{"formula": "SiO2 glass", "case": "reaction Si-O + HBr → Si-Br + H-O of one molecule with one Si-O bond, one typical bond, r = 1.62 Å, θ(Si–O–Si) = 128°, nearest neighbors of attacked Si: 4 O, of leaving O: 2 Si", "xc": "rev-vdW-DF2 on r²SCAN+rVV10 geometries", "remark": "barely checked against measurements; a learned potential made the glass; probably about 0.2 eV too low, to judge by coupled cluster on molecules", "transition-state energy (relative to the free gas and the empty glass) [eV]": 1.58, "activation barrier (from the molecule's lowest state beside the bond) [eV]": 0.85}
{"formula": "4H-SiC", "sg": "P63mc", "case": "F substituting for C, 4H polytype, C(h) site, q = +3, no phonon-carrier scattering, defect concentration 1×10²⁰ cm⁻³, directionally averaged", "xc": "r²SCAN + T-matrix and Boltzmann transport", "remark": "this method missed its lab check on dopants that give free carriers; the defect's scattering is probably a little low; rough, as a distortion around the defect is nearly unstable", "lattice thermal conductivity at 300 K (with only the defect's force-constant change) [W/(m K)]": 183}
{"formula": "Co", "sg": "P63/mmc", "case": "free-standing 0.61 nm diameter [2-1-10] nanowire, 7 atoms per repeat", "xc": "GGA-PBEsol", "mean change in bond length on relaxing from the ideal cut [%]": -2.2, "largest distance between nuclei across the wire [Å]": 4.3}
{"formula": "gaseous W(C6H6)", "case": "name: (benzene)tungsten", "xc": "ωB97M-V//ωB97X-D3(BJ)", "remark": "the singlet is spin-contaminated, so the true gap may differ much; a ground state's spin is unsure", "electronic energy of the singlet relative to the triplet [eV]": 0.08}
{"formula": "polar Pca2₁ ZrO2 containing Zn on 6.25% of cation sites together with compensating O-site vacancies on 3.12% of O sites", "case": "fully relaxed, single Zr30Zn2O62 SQS", "xc": "r²SCAN", "remark": "not checked against measurements", "lattice constant a [Å]": 5.262, "lattice constant b [Å]": 5.076, "lattice constant c [Å]": 5.111}
{"formula": "non-crystalline In–Ga–Zn oxide with [In]:[Ga]:[Zn] = 5:1:3", "case": "O atom (bonded to 3 In and 1 Zn at 1.98 to 2.44 Å), quenched, defect-free, sample ID 2", "xc": "HSE06 on r²SCAN geometries", "remark": "such values missed their lab check; a learned potential made the glass", "quadrupole coupling C_Q of ¹⁷O [MHz]": 3.85}
{"formula": "gas-phase ion-pair formation e⁻ + NbMe2 → NbMe⁺ + CH3⁻ + e⁻", "xc": "r²SCAN-D4//ωB97X-D3(BJ)", "remark": "not checked against measurements", "thermochemical threshold energy at 0 K [eV]": 9.54}
{"formula": "ion-pair production in the gas phase (e + NbO2 → NbO⁺ + O⁻ + e)", "xc": "ωB97M-V//ωB97X-D3(BJ)", "remark": "not checked against measurements; unsure, as CCSD(T) disagrees", "thermochemical threshold energy at 0 K [eV]": 11.88}
{"formula": "reduced-density amorphous InGaZnO4 (ρ = 5.53 g cm⁻³)", "case": "O atom (neighbours Ga at 1.78 Å (which has 4 O), In at 1.98 Å (4 O); 3.89 Å from the defect) at an O vacancy (charge +2; the missing O was bonded to 3 In and 1 Zn; nearest metals In at 2.2 Å, In at 2.4 Å, In at 2.8 Å, In at 3.3 Å and Zn at 3.5 Å)", "xc": "r²SCAN", "remark": "not checked against measurements; a learned potential made the glass; includes a lasting rearrangement of the glass; without the cell's charged background, about 0.2 eV higher per unit of positive charge; with the core hole its sign may differ", "initial-state O 1s binding-energy shift (relative to its element's mean in the defect-free film) [eV]": -0.67, "initial-state O 1s binding-energy shift (relative to the same atom without the defect) [eV]": -0.65}
{"formula": "O_i in a TaN(001)/a-Al2O3/TaN(001) stack with 4.8 extra O atoms/nm²", "case": "2.0 Å from the outermost atomic plane of the electrode at interface 2, 8.0×10¹³ cm⁻²", "xc": "GGA-PBEsol", "remark": "one site in one model; the defect moves or rebonds away from this site; includes a wider rearrangement of the stack; not checked against measurements", "formation energy at the electrode's Fermi level (against O2 molecules) [eV]": -3.10}
{"formula": "IrAl3", "sg": "P63/mmc", "xc": "RPBE", "remark": "not checked against measurements; the lattice has imaginary phonons at 295 K in one or more functionals", "ballistic conductance per area (across the (0001) plane) [×10¹⁵ S/m²]": 0.385, "ballistic conductance per area (across the (10-10) plane) [×10¹⁵ S/m²]": 0.257, "ballistic conductance per area (across the (11-20) plane) [×10¹⁵ S/m²]": 0.262, "ballistic conductance per area (across the (10-11) plane) [×10¹⁵ S/m²]": 0.291, "ballistic conductance per area (mean over all planes) [×10¹⁵ S/m²]": 0.305}
{"formula": "amorphous Al2O3 with 7.2 OH/nm²", "case": "reaction [C6H6N]* + Mo(C6H6)2 → [C6H6N]Mo(C6H6)* + C6H6 at a full inhibitor layer of aniline (bound by aniline + OH* → C6H6N* + H2O; 4.5 per nm²), 1.11 nm² periodic slab, gas held at 10 Pa", "xc": "transition-state theory on rev-vdW-DF2//r²SCAN+rVV10", "remark": "not checked against measurements; one patch of a glass that a learned potential made; the slab has a lower form; with estimated vibrations", "Arrhenius activation energy of desorption of the gaseous product (250 °C) [eV]": 0.22, "log10 of the rate constant of desorption of the gaseous product in s⁻¹ (250 °C)": 13.0}
{"formula": "cubic BN", "case": "H interstitial defect, charge-state-specific ground-state geometry", "xc": "DD-r²SCAN", "remark": "not checked against measurements", "transition level above valence band (0/-1) [eV]": 4.45, "pressure coefficient of the transition level's height above the valence band (0/-1) [meV/GPa]": -3, "pressure coefficient of the transition level's depth below the conduction band (0/-1) [meV/GPa]": 7}
{"formula": "Mo-on-Mo(110) thermal ALD with a Mo(EtPh)2 dose ahead of each CH3CH(CH3)OH dose", "case": "doses: 10 Pa for 2 s then 100 Pa for 10 s, with 5 s purges, PhEt: ethylbenzene", "xc": "a mean-field microkinetic model on rev-vdW-DF2 (worse than guessing on published processes)", "remark": "this model missed its lab check; the model has no sink for the precursor's carbon, so any that stays limits growth; no growth of Mo, with solid MoC favoured; that may be false, as this functional puts deposition too far uphill", "net Mo growth per cycle (100 °C) [atoms/nm²]": 0.00}
{"formula": "clean W(110)", "case": "reaction Mo(PhEt)2 → C16H19Mo* + H* (by C-H scission; Mo(PhEt)2 = bis(ethylbenzene)molybdenum) at a full inhibitor layer of bis(dimethylamino)dimethylsilane (bound by SiMe2(NMe2)2 → SiC4H12N* + C2H6N*; 1.3 per nm²), less one molecule per cell,, 1.48 nm² periodic slab, gas held at 10 Pa", "xc": "transition-state theory on r²SCAN+rVV10", "remark": "not checked against measurements; with estimated vibrations", "log10 of the reverse rate constant in s⁻¹ (250 °C)": 2.7}
{"formula": "Si–N bond cleavage in Si(OSiH3)3-NHSiH3 (silicon oxynitride cluster model) by H2O in aqueous solution", "case": "3 additional explicit water molecules, pure water, associative mechanism", "xc": "ωB97M-V/C-PCM//B3LYP-D4", "remark": "this method missed its lab check; in ωB97M-V/SMD it lies below a neighboring minimum, so is no barrier from that side", "Gibbs energy of the third transition state relative to the separated reactants (H transfer, 25 °C) [kJ/mol]": 85.0}
{"formula": "a 4-atom Ta cluster on bare Si(100), with buckled dimers (p(2×2))", "case": "lowest form found, unreacted with the surface", "xc": "rev-vdW-DF2", "remark": "the same calculation in r2SCAN+rVV10 missed its lab check; may include a change of the surface itself; an atom lies within the surface; rests on an intact structure that is metastable against reacting with the surface; the flat form isn't level", "energy to detach one atom as an isolated adatom [eV]": 1.59}
{"formula": "an adlayer of atomic O on Si-terminated MnP-type RhSi(011) (axes b < a < c)", "case": "1.58 nm² cell", "xc": "rev-vdW-DF2", "remark": "the surface itself rearranges; lies above a mixture of thinner and denser layers in rev-vdW-DF2", "work function (5.1 per nm²) [eV]": 6.28, "mean Bader charge per adsorbate (5.1 per nm²) [e]": -1.35, "work function (7.6 per nm²) [eV]": 6.44, "mean Bader charge per adsorbate (7.6 per nm²) [e]": -1.47}
{"formula": "reaction Ru(PhEt)(chd)* → Ru(chd)* + PhEt* on Ru(0001) precovered with 5.0 H per nm²", "case": "1.59 nm² cell, PhEt: ethylbenzene, chd: 1,3-cyclohexadiene", "xc": "harmonic transition-state theory on RPBE//rev-vdW-DF2", "remark": "the search may have missed a lower arrangement of the layer; the path may rise further; only an estimate, as no saddle converged; may be too fast, as any rise to the separated fragments isn't counted; the reactant is unbound in this method, so this means little", "log10 of the forward rate constant in s⁻¹ (200 °C)": -1.1, "log10 of the forward rate constant in s⁻¹ (300 °C)": 1.2, "log10 of the forward rate constant in s⁻¹ (400 °C)": 2.9}
{"formula": "Zn17Lu2", "sg": "R-3m", "case": "at the r2SCAN equilibrium geometry", "xc": "LAK", "product ρλ of resistivity and mean free path (constant mean free path, along a) [×10⁻¹⁶ Ω m²]": 20.0, "product ρλ of resistivity and mean free path (constant mean free path, along c) [×10⁻¹⁶ Ω m²]": 19.0, "product ρλ of resistivity and mean free path (constant mean free path, from the conductivity's mean over directions) [×10⁻¹⁶ Ω m²]": 19.7}
{"formula": "ZrHfO4", "sg": "Pc", "case": "Al substituting for Hf, polar orthorhombic phase, Hf and Zr in alternate (001) planes, charge 0, spin 1/2, about C1 symmetry, nucleus: Hf with 7 O at 2.04 to 2.27 Å, 3.73 Å from the atom with the most spin", "xc": "DD-PBE0 on HSE06 geometries", "remark": "a lower, rearranged state exists; the isotropic part lacks core polarization", "isotropic ¹⁷⁷Hf hyperfine coupling a [MHz]": -4.20, "axial ¹⁷⁷Hf hyperfine coupling b (A∥ = a + 2b) [MHz]": 0.12}
{"formula": "oxygen vacancy in amorphous indium–zinc oxide (In:Zn atomic ratio 1:1)", "case": "mean over O sites coordinated by 3 In and 1 Zn", "xc": "r²SCAN", "remark": "a learned potential made the glass; not checked against measurements", "energy relative to the average O site (charge +2) [eV]": 0.03}
{"formula": "HfSiO4", "sg": "I41/amd", "case": "vacancy of O, charge +1, spin 1/2, about Cs symmetry, nucleus: O with 1 Si at 1.61 Å and 2 Hf at 2.13 to 2.29 Å, 1.61 Å from the atom with the most spin, mean of 2 alike", "xc": "HSE", "remark": "this charge is never the stable one", "principal ¹⁷O hyperfine value (smallest in size) [MHz]": -20.3, "principal ¹⁷O hyperfine value (middle in size) [MHz]": -20.9, "principal ¹⁷O hyperfine value (largest in size) [MHz]": -48.4, "core-polarization part of the isotropic ¹⁷O hyperfine coupling [MHz]": 7.08}
{"formula": "bare W(110) surface relative to amorphous SiO2 with 4.1 OH nm⁻²", "case": "initial uptake of (1,3-cyclohexadiene)(p-cymene)ruthenium with no inhibitor, p_precursor = 10 Pa", "xc": "transition-state theory on rev-vdW-DF2//r²SCAN+rVV10 (no better than guessing on published processes)", "remark": "this method missed its lab check on sticking probabilities; first steps on ideal surfaces, not a film's selectivity; one patch of a glass that a learned potential made; the limits are for a further step that takes 1 s or no time; the slab has a lower form; this approach missed its lab check on selectivity; uptake on SiO2 may be too low; uptake on W(110) may be too high", "lower limit of log10 of the uptake rate on W(110) over that on SiO2 (150 °C)": 3.1, "lower limit of log10 of the uptake rate on W(110) over that on SiO2 (250 °C)": 3.9, "lower limit of log10 of the uptake rate on W(110) over that on SiO2 (350 °C)": 4.4, "upper limit of log10 of the uptake rate on W(110) over that on SiO2 (150 °C)": 9.8, "upper limit of log10 of the uptake rate on W(110) over that on SiO2 (250 °C)": 11.8, "upper limit of log10 of the uptake rate on W(110) over that on SiO2 (350 °C)": 12.4}